DFT results

| compound | system | theory | remark | result |
|---|---|---|---|---|
| regular Si-Ge bond near the interface of SiO2 on Ge(001) | 0.2 Å into the amorphous SiO2 from interface 2, total charge 0, reaction: Si-Ge + HF → Si-F + H-Ge | r2SCAN+rVV10 | one path at one site in one model; an end point may not be fully relaxed; the path dips below its start; not checked against measurements | formation energy of the initial state from the neutral site and gas-phase HF -0.38 eV |
| regular aluminum–oxygen bond near the interface of amorphous Al$_2$O$_3$ on SnO(001) | 0.4 Å into the amorphous Al2O3 from interface 1, total charge 0, reaction: Al-O + HF → Al-F + H-O | r2SCAN+rVV10 | one path at one site in one model; the bonds that change differ from those named; an end point may not be fully relaxed; may include a change elsewhere in the stack; the path dips below its start; not checked against measurements | formation energy of the initial state from the neutral site and gas-phase HF -0.15 eV |
| an O vacancy near the interface of GeO2 on Ge(001) | 1.9 Å into the amorphous GeO2 from interface 1, total charge 0, reaction: Ge-Ge + HF → Ge-F + H-Ge | RPBE | one path at one site in one model; an end point may not be fully relaxed; not checked against measurements | formation energy of the initial state from the neutral site and gas-phase HF 0.22 eV; transition-state energy, E$_{TS}$, with the bare neutral site and HF in the gas phase as the energy zero 1.79 eV |
| a regular Si-O bond near the interface of amorphous SiO2 on β-Ga2O3(-201) | 1.7 Å into the amorphous SiO2 from interface 1, total charge 0, reaction: Si-O + HF → Si-F + H-O | RPBE | one path at one site in one model; the bonds that change differ from those named; an end point may not be fully relaxed; the reactants have a lower arrangement; not checked against measurements | formation energy of the initial state from the neutral site and gas-phase HF 0.57 eV |
| an O vacancy near the interface of Si4O5N2 on Si(001) | 4.7 Å into the amorphous Si4O5N2 from interface 1, total charge 0, reaction: among the atoms of Si-Si + HF, a step that breaks F-H and forms Si-H and Si-F | HISS | one path at one site in one model; the start is hardly a minimum; the reactants have a lower arrangement; not checked against measurements | formation energy of the initial state from the neutral site and gas-phase HF 0.42 eV |